A Zn atom (bonded to 5 O; 3.68 Å from the defect) at interstitial H (charge +1; as a hydroxyl; nearest metals Ga at 2.4 Å, Ga at 2.5 Å, Ga at 2.5 Å, Zn at 3.0 Å and Ga at 3.1 Å) in amorphous oxide of Ga and Zn in the atomic ratio 5:1 was studied in LAK on r2SCAN geometries (remark: such values missed their lab check; a learned potential made the glass), where its ⁶⁷Zn quadrupole coupling C_Q (eQV_zz/h) equals 16.4 MHz.
Within r2SCAN molecular dynamics, a recoiling N atom in Si2N2O (sinoite structure, axes c < b < a, bonded to 3 Si, 200-atom cell at 0 K, kicked about 3° off the line of one of its bonds, away from that neighbour, 60° from pointing at a bonded neighbour, 14° from the c axis, on a line that passes 1.1 Å from the N atom 2.5 Å ahead) (remark: this method missed its lab check in oxides) is found to have a displacement threshold energy Ed for creating a stable defect of any kind of 15.0 eV and a displacement threshold energy Ed for creating a Frenkel pair of any atom of 15.0 eV.
B on C's site next to O on C's site in C (Fd-3m) (in its lowest form at each charge) was studied in HSE06, where its (+/0) level relative to the valence band maximum equals 1.32 eV, its shift per unit pressure of the (+1/0) defect level measured from the valence band edge, ET − EV equals 6 meV/GPa and its shift per unit pressure of the (+1/0) trap depth measured from the conduction band edge, EC − ET equals -1 meV/GPa.
Within HSE06 on r2SCAN geometries, an O atom (bonded to 3 In; 3.83 Å from the defect) at interstitial H (charge -1; as H on metal; nearest metals Ga at 1.6 Å, In at 2.1 Å, In at 2.6 Å, In at 3.2 Å and In at 3.5 Å) in amorphous In-Ga oxide (In:Ga = 2:1) (remark: such values missed their lab check; a learned potential made the glass; usually not the lowest form at this charge) is found to have a NQCC C_Q for ¹⁷O of 4.93 MHz.
An ordered alloy with Sn on 1 of 16 W sites in W (Im-3m) (neutral W15Sn cell of symmetry Pm-3m, in tension along [100], other stresses relaxed) was studied in RPBE (remark: not checked against measurements; earlier instabilities weren't tested), where its ideal strength in tension (first peak of the true stress vs. strain curve) equals 20.7 GPa, its nominal tensile strain at the stress maximum equals 15 % and its relative change in ideal tensile strength (ITS) compared with the undoped material equals -24.5 %.
Within r2SCAN+rVV10//rev-vdW-DF2, SiH4* on Ni/Si-terminated NiSi(111) bearing 1.9 pre-adsorbed 1-dimethylamino-2-propoxide (dmap) ligands per nm² (1.54 nm² cell, dmap: 1-dimethylamino-2-propoxide) (remark: the same calculation in rev-vdW-DF2 missed its lab check on clean surfaces; an adsorbed state may be short-lived; the layer has a lower arrangement that the search missed) is found to have an E_ads (negative if bound) of -0.48 eV.
An O atom (of a hydroxyl; neighbours Zn at 2.04 Å (which has 4 O), Zn at 2.05 Å (4 O), In at 2.21 Å (6 O); H at 1.005 Å; 1.01 Å from the defect) at interstitial H (charge +1; as a hydroxyl; nearest metals Zn at 2.3 Å, Zn at 2.4 Å, In at 2.7 Å, Zn at 2.9 Å and Zn at 3.2 Å) in amorphous oxide of In and Zn in the atomic ratio 1:3 was studied in r²SCAN (remark: not checked against measurements; a learned potential made the glass; includes a lasting rearrangement of the glass; without the cell's charged background, about 0.2 eV higher per unit of positive charge; with the core hole its sign may differ), where its initial-state chemical shift of the O 1s binding energy from its mean in the defect-free film equals 0.63 eV and its initial-state contribution to the O 1s binding energy shift, referenced to the same atom with no defect present equals 0.57 eV.
Within r²SCAN, an O atom (neighbours Zn at 1.98 Å (which has 4 O), Zn at 2.00 Å (4 O), Zn at 2.03 Å (4 O), Zn at 2.04 Å (4 O)) in amorphous oxide of Ga and Zn in the atomic ratio 1:5 (non-defective cell, melt-quench realization 4) (remark: not checked against measurements; a learned potential made the glass) is found to have an initial-state chemical shift of the O 1s binding energy from its mean in the defect-free film of 0.33 eV.
Within PBEsol ΔSCF on r2SCAN+rVV10 geometries, a surface O atom (bonded to 2 Hf, and to Hf of the adsorbate; 0.1 Å above the adsorbate-free surface's top heavy atom; one of 2 alike) beside intact adsorbed HfCp(NMe2)3 on clean m-HfO2(001) (0.95 nm⁻² coverage) (remark: its lab check passed, but had no case like this; the surface is metastable, as it has a lower form; partly dissociated, with a bond stretched by over 18%; a bond of the surface opens) is found to have an EB(O 1s) (adsorbate-free surface E_vac = 0, calibrated to one experimental line) of 535.30 eV and an O 1s chemical shift referenced to the substrate's own O 1s line of -0.88 eV.
Co substituting for Ge in argutite (GeO2) (charge 0, spin 1/2, about D2h symmetry, nucleus: Co with 6 O at 1.87 Å, part of the defect and with the most spin) was studied in PBEsol on HSE06 geometries (remark: transition-metal guests' couplings missed their lab check; the orbital term is left out, and may be large), where its A_iso(⁵⁹Co) equals -104 MHz and its ⁵⁹Co dipolar hyperfine term A_dip (A∥ = A_iso + 2A_dip) equals -132 MHz.
Within RPBE//rev-vdW-DF2, the reaction Ru(Me-amd)2(CO)2* → Ru(Me-amd)2(CO)* + CO* on Ru(0001) precovered with 15.7 Zn per nm² (1.59 nm² cell, Me-amd: N,N'-dimethylacetamidinate) (remark: the clean surface was searched harder than the layer; it binds differently on the clean surface) is found to have an ETS(covered) − ETS(clean), both relative to the gas phase of 3.43 eV.
an O vacancy in amorphous In-Mg-Zn oxide (In:Mg:Zn = 3:1:2) (mean over sites) was studied in HISS (remark: a learned potential made the glass; not checked against measurements), where its lowest single-step vacancy migration energy, charge state +2 equals 0.80 eV.
Within r2SCAN+rVV10, the reaction Si-H* + AlEt3 → Si-Et* + AlHEt2 (ligand's swap with surface hydrogen) on Si(100)-(2×1):H (one H per dimer atom) (simulation cell of area 1.18 nm²) (remark: not checked against measurements) is found to have a forward barrier from the adsorbed state of 0.90 eV, a TS energy relative to isolated reactants of 0.23 eV, an E(TS) − E(adsorbed products) of 0.87 eV and a maximum rise in energy from any state to a later one on the full reaction and desorption profile of 0.90 eV.
As substituting for N next to Ca substituting for Ga in alpha-GaN (charge +2, spin 1/2, about C1 symmetry, nucleus: Ca with 6 N at 2.17 to 2.65 Å and 2 Ga at 2.55 to 2.66 Å, part of the defect, 2.76 Å from the atom with the most spin) was studied in HSE06 (remark: the isotropic part lacks core polarization), where its ⁴³Ca Fermi-contact hyperfine constant equals -4.34 MHz and its anisotropic ⁴³Ca hyperfine constant b (A∥ = a + 2b) equals 0.27 MHz.
An N atom (in C2H6N; bonded to 2 C, and to 2 Mo of the surface) of reacted Ta(NMe2)5 (split into C8H24N4Ta (on Mo and O) and C2H6N (on Mo)) on Mo(110)-(2×1) with 0.5 ML of O in threefold hollow sites (0.89 nm⁻² coverage) was studied in r2SCAN ΔSCF on r2SCAN+rVV10 geometries (remark: not checked against measurements; other products may be lower), where its core-level N 1s binding-energy shift (relative to N bonded to 2 C and Ta in gaseous Ta(NMe2)5, a mean over 5 such atoms, after adding the adsorbate-free surface's work function) equals 0.55 eV, its initial-state part of the N 1s shift (relative to N bonded to 2 C and Ta in gaseous Ta(NMe2)5, a mean over 5 such atoms, after adding the adsorbate-free surface's work function) equals 2.72 eV and its final-state (screening) part of the N 1s shift (relative to N bonded to 2 C and Ta in gaseous Ta(NMe2)5, a mean over 5 such atoms, after adding the adsorbate-free surface's work function) equals -2.17 eV.
A loss peak (mostly the O-H stretch of hydrogen-bonded OH bonded to Si) in the infrared difference spectrum (after less before, reacting groups only, field normal to the surface, 20 cm-1 line width) of the step O-Ru(EtCp)* + N2H4 → O-Ru(NHNH2)* + EtCpH (earlier: Ru(EtCp)(dmpd) binds at O-H and loses dmpd as Hdmpd; dmpd = 2,4-dimethylpentadienyl) on α-cristobalite SiO2(101) surface with 4.9 single silanol groups per nm² (simulation cell of 1.6 nm²) was studied in r2SCAN+rVV10 (remark: not checked against measurements; the product may have lower forms), where its equivalent single-line IR intensity of the bleach (peak-height basis, per cell) equals 7.2 km/mol.
Within r²SCAN, a single Ti interstitial in silicon-rich amorphous SiN:H with 13% H content (in the 0 charge state, mean over the most stable site of each cell) (remark: this method missed its lab check; the glass is a bond-switching model) is found to have a separation of the titanium atom from its closest neighbor of 1.89 Å.
the gas-phase addition RuO4 + SiCl(CH3)3 → RuO3(Si(CH3)3(O))Cl was studied in PW6B95-D3(BJ)//ωB97X-D3(BJ) (remark: not checked against measurements; a species has a lower, rearranged form; a ground state's spin is unsure), where its ΔrH(298 K) equals 78.4 kJ mol⁻¹.
Within RPBE on r2SCAN geometries, Nb substituting for Ta in Ta2C (P-3m1) (remark: not checked against measurements) is found to have a defect formation energy of dissolved Nb, chemical potentials fixed by bulk Nb and bulk Ta of 0.15 eV.
Within rev-vdW-DF2//r2SCAN+rVV10, the reaction O-H* + AlCl3 → O-AlCl2* + HCl (first ligand exchange) on hydroxylated m-ZrO2(-111) slab carrying 2.3 terminal OH, 2.3 bridging OH and 2.3 H2O per square nanometre (simulation cell of area 1.33 nm²) (remark: r2SCAN+rVV10 missed its lab check on barriers; a higher saddle may lie on the way; other bonds change too) is found to have a forward barrier from the adsorbed state of 1.03 eV, a TS energy relative to isolated reactants of -2.01 eV, an E(TS) − E(adsorbed products) of 0.41 eV and a maximum rise in energy from any state to a later one on the full reaction and desorption profile of 1.25 eV.
fluorine interstitial close to the amorphous HfO2/amorphous InGaZn4O7 interface (0.0 Å into the amorphous InGaZn4O7 from interface 1, bonded to 2 Hf + 1 Zn at charge -1) was studied in HSE06 (remark: one site in one model; shallow levels aren't counted; includes a wider rearrangement of the stack), where its stable defect charge from VBM to CBM of amorphous InGaZn4O7 equals -1 e.
Within binary-encounter-Bethe (BEB) theory on Hartree-Fock orbitals with an ωB97M-V threshold, gaseous RhCp(vtms) (name: (cyclopentadienyl)(vinyltrimethylsilane)rhodium) (remark: not checked against measurements) is found to have a total electron-impact ionization cross section Q_ion(8 eV) of 0.418 Å², a total electron-impact ionization cross section Q_ion(10 eV) of 1.09 Å², a total electron-impact ionization cross section Q_ion(12 eV) of 2.48 Å², a total electron-impact ionization cross section Q_ion(15 eV) of 5.56 Å², a total electron-impact ionization cross section Q_ion(20 eV) of 12.6 Å² and a total electron-impact ionization cross section Q_ion(30 eV) of 22.9 Å².
Mg substituting for Al next to Zr substituting for Al in alpha-Al2O3 (R-3c) (charge -1, spin 1/2, about C1 symmetry, nucleus: Al with 6 O at 1.80 to 2.00 Å, 3.27 Å from the atom with the most spin) was studied in r2SCAN on HSE06 geometries (remark: the isotropic part lacks core polarization), where its isotropic component of the aluminum-27 hyperfine interaction equals 15.8 MHz and its b(²⁷Al) = (A∥ − A_iso)/2 equals 0.80 MHz.
N at a vacancy of W near W on Si's site in W5Si3 (I4/mcm) (replacing one 8h Si atom) was studied in PBEsol + defect scattering theory (remark: not checked against measurements; spin-orbit coupling would change it), where its average residual resistivity per at.% over crystal directions, dilute limit equals 86.6 μΩ cm per at.%.